- reaction Si3H8* + Cl* → SiH3SiH2SiH2* + HCl* on Ru/Si-terminated CsCl-type RuSi(110) precovered with 7.2 Cl per nm², 0.97 nm² cell: harmonic transition-state theory on r2SCAN+rVV10//rev-vdW-DF2 (remark: the same calculation in rev-vdW-DF2 missed its lab check on clean surfaces' barriers; the surface itself rearranges; the layer rearranges into a higher form than its reference, and a lower one may exist; it may split as it lands; the barrier may be too high, as the path starts above the reactants' lowest state; the barrier may be too low, as DFT didn't follow the whole path) log10 of the forward rate constant in s⁻¹ (200 °C, per site at unit coverages) -15.0, log10 of the forward rate constant in s⁻¹ (300 °C, per site at unit coverages) -9.9, log10 of the forward rate constant in s⁻¹ (400 °C, per site at unit coverages) -6.4
- α-Al<sub>2</sub>O<sub>3</sub> (space group R-3c, No. 167), chromium on the aluminum site (Cr<sub>Al</sub>), charge +2, spin 1/2, about C1 symmetry, nucleus: Al with 6 O at 1.82 to 2.05 Å, 2.84 Å from the atom with the most spin: DFT-HSE06 (remark: the isotropic part lacks core polarization) isotropic ²⁷Al hyperfine coupling a 15.1 MHz, axial ²⁷Al hyperfine coupling b (A∥ = a + 2b) 1.66 MHz
- InAlP<sub>2</sub> (P-4m2) at a substitutional Ge doping level of 1.4×10²¹/cm³ (12.5% of Al positions), ordered alloy, periodic array of neutral dopants, at the undoped r2SCAN lattice, no spin-orbit coupling: TASK on r2SCAN geometries (remark: not checked against measurements) computed mean energy of the majority-spin Ge s level in the gap (above the valence band edge) 1.87 eV, computed bottom of the majority-spin Ge s level in the gap (above the valence band edge) 1.67 eV, computed top of the majority-spin Ge s level in the gap (above the valence band edge) 1.97 eV, filling of the majority-spin Ge s level in the gap 99 %, share on Ge of the majority-spin Ge s level in the gap 29 %
- gaseous CH3CCl3, name: 1,1,1-trichloroethane: binary-encounter-Bethe (BEB) theory on G0W0 levels//ωB97X-D3(BJ) (remark: not checked against measurements) electron-impact ionization rate coefficient (Maxwellian electrons, kT = 2 eV) 2.4e-16 m³/s, electron-impact ionization rate coefficient (Maxwellian electrons, kT = 3 eV) 2.4e-15 m³/s, electron-impact ionization rate coefficient (Maxwellian electrons, kT = 5 eV) 1.8e-14 m³/s, electron-impact ionization rate coefficient (Maxwellian electrons, kT = 10 eV) 1e-13 m³/s
- β-SiC, vanadium on the silicon site, 3C polytype, charge 0, spin 1/2, about D2d symmetry, nucleus: C with 4 Si at 1.88 to 1.89 Å, 4.75 Å from the atom with the most spin, mean of 4 alike: DFT-HSE06 isotropic ¹³C hyperfine coupling a -0.91 MHz, axial ¹³C hyperfine coupling b (A∥ = a + 2b) -0.09 MHz, net spin on the atom (in its Voronoi cell) -0.003 electrons, net p spin on the atom (in its PAW sphere) -0.002 electrons
- H interstitial in amorphous In-Ga-O (In:Ga = 1:2), 180-atom sample no. 2: HISS + transition-state theory with r2SCAN prefactors (remark: a learned potential made the glass; the activation energy is too high, to judge by measurements) log10 of the defect's diffusivity in cm²/s (at 100 °C, Fermi level at the conduction band minimum, with trapping at charge -1) -17.7, log10 of the defect's diffusivity in cm²/s (at 200 °C, Fermi level at the conduction band minimum, with trapping at charge -1) -14.2, log10 of the defect's diffusivity in cm²/s (at 300 °C, Fermi level at the conduction band minimum, with trapping at charge -1) -12.0, log10 of the defect's diffusivity in cm²/s (at 400 °C, Fermi level at the conduction band minimum, with trapping at charge -1) -10.5
- WSi2, step along [1-11] on the (110) surface, C11b structure, unreconstructed, one layer high: LDA on rescaled PBEsol geometries (remark: not checked against measurements; not resolved from the numerical error) step-step repulsion coefficient A (in an energy per length of A/w² for terraces of width w) -128 meV Å
- aqueous [Ce(C3H2O4)(OH)(H2O)4]⁺, distorted pentagonal bipyramidal, singlet, ligand bound by 2 carboxyl O; ligand, in any protonation state: malonate: ωB97M-V/SMD//B3LYP-D4 with no outer waters Wiberg bond order from Ce to the ligand's carboxyl O 0.73, Wiberg bond order from Ce to hydroxide 1.28, lowest Wiberg bond order from Ce to water 0.34, highest Wiberg bond order from Ce to water 0.38